We ran PBE0-D3(BJ)//ωB97X-D3(BJ) on the gas-phase ligand exchange NbH2F3 + SiH4 → NbH3F2 + SiH3F (remark: not checked against measurements) and found that its ΔH of reaction at 298 K is 4.6 kJ mol⁻¹. We ran PW6B95-D3(BJ)//ωB97X-D3(BJ) on the gas-phase oxidative addition of PH<sub>3</sub> to Rh(Me-amd)(CO)<sub>2</sub> to give RhH(Me-amd)(PH<sub>2</sub>)(CO)<sub>2</sub> (Me-amd: N,N'-dimethylacetamidinate) (remark: the same calculation in ωB97M-V missed its lab check on transition metals' reaction enthalpies) and found that its ΔH of reaction at 298 K is 19.4 kJ mol⁻¹. When the homogeneous gas reaction OsO<sub>4</sub> + HI → OsO<sub>3</sub>(OH)I (addition route) is calculated with r²SCAN-D4//ωB97X-D3(BJ) (remark: not checked against measurements), the ΔH of reaction at 298 K is 37.4 kJ mol⁻¹. We ran PW6B95-D3(BJ)//ωB97X-D3(BJ) on Rh(hfac)(CO)<sub>2</sub> + H<sub>2</sub> → RhH<sub>2</sub>(hfac)(CO)<sub>2</sub> (gas phase, oxidative addition) (hfac: hexafluoroacetylacetonate) (remark: the same calculation in ωB97M-V missed its lab check on transition metals' reaction enthalpies) and found that its ΔH of reaction at 298 K is 44.5 kJ mol⁻¹. We ran ωB97M-V//ωB97X-D3(BJ) on the gas-phase ligand exchange Nb(N(CH3)2)5 + AlH(CH3)2 → NbH(N(CH3)2)4 + Al(N(CH3)2)(CH3)2 (remark: not checked against measurements) and found that its ΔH of reaction at 298 K is -37.4 kJ mol⁻¹, its Gibbs free energy of reaction at 100 °C and 1 bar is -47.6 kJ mol⁻¹, its Gibbs free energy of reaction at 200 °C and 1 bar is -49.3 kJ mol⁻¹, its Gibbs free energy of reaction at 300 °C and 1 bar is -50.8 kJ mol⁻¹ and its Gibbs free energy of reaction at 400 °C and 1 bar is -52.2 kJ mol⁻¹. When the homogeneous gas-phase protolytic reaction between Sn(CH<sub>3</sub>)<sub>4</sub> and HCl producing Sn(CH<sub>3</sub>)<sub>3</sub>Cl and CH<sub>4</sub> is calculated with PBE0-D3(BJ)//ωB97X-D3(BJ), the ΔH of reaction at 298 K is -131.0 kJ mol⁻¹. When the homogeneous gas-phase protolytic reaction between In(CH<sub>3</sub>)Cl<sub>2</sub> and HCl producing InCl<sub>3</sub> and CH<sub>4</sub> is calculated with PBE0-D3(BJ)//ωB97X-D3(BJ), the ΔH of reaction at 298 K is -100.9 kJ mol⁻¹. When the gas-phase ligand exchange MoHCp(CO)3 + Zn(C2H5)2 → Mo(C2H5)Cp(CO)3 + ZnH(C2H5) is calculated with PW6B95-D3(BJ)//ωB97X-D3(BJ) (remark: not checked against measurements), the ΔH of reaction at 298 K is 52.8 kJ mol⁻¹. When the homogeneous gas-phase protolytic reaction between SiHCl<sub>3</sub> and HBr producing SiBrCl<sub>3</sub> and H<sub>2</sub> is calculated with r²SCAN-D4//ωB97X-D3(BJ), the ΔH of reaction at 298 K is -72.9 kJ mol⁻¹. When the gas-phase protolysis Sn(OH)2Cl2 + H2O → Sn(OH)3Cl + HCl is calculated with r²SCAN-D4//ωB97X-D3(BJ), the ΔH of reaction at 298 K is 55.6 kJ mol⁻¹. We ran PBE0-D3(BJ)//ωB97X-D3(BJ) on the gas-phase insertion MoCp2Cl2 + SiF2 → Mo(SiClF2)Cp2Cl (remark: the same calculation in ωB97M-V missed its lab check on transition metals' reaction enthalpies) and found that its ΔH of reaction at 298 K is -270.2 kJ mol⁻¹. When the homogeneous gas-phase protolytic reaction between SnCl<sub>4</sub> and HBr producing SnBrCl<sub>3</sub> and HCl is calculated with ωB97M-V//ωB97X-D3(BJ), the ΔH of reaction at 298 K is -13.6 kJ mol⁻¹, the Gibbs free energy of reaction at 100 °C and 1 bar is -17.0 kJ mol⁻¹, the Gibbs free energy of reaction at 200 °C and 1 bar is -17.7 kJ mol⁻¹, the Gibbs free energy of reaction at 300 °C and 1 bar is -18.4 kJ mol⁻¹ and the Gibbs free energy of reaction at 400 °C and 1 bar is -19.1 kJ mol⁻¹. When the homogeneous gas-phase protolytic reaction between SiBr<sub>3</sub>Cl and HCl producing SiBr<sub>2</sub>Cl<sub>2</sub> and HBr is calculated with PBE0-D3(BJ)//ωB97X-D3(BJ), the ΔH of reaction at 298 K is -4.5 kJ mol⁻¹. When the gas-phase reaction Hf(MeCp)2(CH3)2 + Si(OH)(NH2)3 → Hf(OSi(NH2)3)(MeCp)2(CH3) + CH4 (second reactant: a molecular model of a silanol on nitride; surface modeled: silicon nitride) is calculated with ωB97M-V//ωB97X-D3(BJ) (remark: not checked against measurements), the ΔH of reaction at 298 K is -197.8 kJ mol⁻¹, the Gibbs free energy of reaction at 100 °C and 1 bar is -178.9 kJ mol⁻¹, the Gibbs free energy of reaction at 200 °C and 1 bar is -172.3 kJ mol⁻¹, the Gibbs free energy of reaction at 300 °C and 1 bar is -165.3 kJ mol⁻¹ and the Gibbs free energy of reaction at 400 °C and 1 bar is -158.1 kJ mol⁻¹. When the protonolysis reaction Al(OH)Cl2(g) + H2O(g) → Al(OH)2Cl(g) + HCl(g) is calculated with ωB97M-V//ωB97X-D3(BJ), the ΔH of reaction at 298 K is 17.0 kJ mol⁻¹, the Gibbs free energy of reaction at 100 °C and 1 bar is 19.4 kJ mol⁻¹, the Gibbs free energy of reaction at 200 °C and 1 bar is 19.9 kJ mol⁻¹, the Gibbs free energy of reaction at 300 °C and 1 bar is 20.2 kJ mol⁻¹ and the Gibbs free energy of reaction at 400 °C and 1 bar is 20.4 kJ mol⁻¹. We ran PBE0-D3(BJ)//ωB97X-D3(BJ) on the gas-phase abstraction Ti(CH3)2Cp2 + H → Ti(CH2)(CH3)Cp2 + H2 (remark: the same calculation in ωB97M-V missed its lab check on transition metals' reaction enthalpies) and found that its ΔH of reaction at 298 K is -25.1 kJ mol⁻¹.